Calculated properties

Calculations on TiSi2C3 in P6_3mc (uniaxial [0001] strain of +2%) with DFT-r2SCAN yield a softest optical mode frequency at q = 0 (negative if unstable) of 53.97 cm⁻¹, a directionally averaged lattice thermal conductivity κL at 300 K of 120.4 W/m-K, a κL (⊥ c, 300 K) of 156.1 W/m-K, a lattice thermal conductivity in the c direction at 300 K of 49.12 W/m-K and an isotropic average of the lattice thermal conductivity tensor at 300 K in the absence of isotopic disorder of 135.1 W/m-K.
Calculations on Ta5Mo2 in I4/mmm with PBEsol+DMFT yield a max. long-lived d moment (PM state) of 0.089 μB, a largest instantaneous d-shell magnetic moment of 1.725 μB and a quasiparticle mass renormalisation of 1.033.
Calculations on K2HfTeO6 in Fm-3m (uniaxial [001] strain of +2.4%) with DFT-PBEsol yield a theoretical band gap Eg of 2.23 eV.
Calculations on KRb3Pd2H4 in Amm2 with DFT-r2SCAN yield a softest optical mode frequency at q = 0 (negative if unstable) of 38.39 cm⁻¹.
Calculations on LiAgTe in Cmme with HSE06+BSE yield a 589 nm refractive index with excitonic contributions included of 2.897.
With DFT-HSE06, we obtain for Be2C3 in Pnnm (uniaxial [010] strain of +1.2%) a theoretical direct gap Eg,dir of 3.066 eV.
With r2SCAN+D4, we obtain for SrMg2TeO6 in R-3 (at 7.5 GPa) a total (electronic + ionic) dielectric constant of 10.5.
With SevenNet-0 (machine-learned potential), we obtain for α-tungsten monocarbide (uniaxial [0001] strain of +0.8%) a softest optical mode frequency at q = 0 (negative if unstable) of 393.4 cm⁻¹.
Calculations on ordered Pd2Ge0.5Si0.5 in P4/mmm with r2SCAN+SOC yield a volume per atom of 15.9 Å³/atom.
With vdW-DF2, we obtain for VNO5 in P4/nmm a harmonic average of the effective mass of holes over crystal directions of 2.150 m_e.
With rigid-ion Morse (force field), we obtain for BaCa4O5 in C2/m a compression modulus of 97 GPa.
With DFT-PBEsol, we obtain for AlB4N5 in Imm2 a total (electronic + ionic) dielectric constant of 8.2.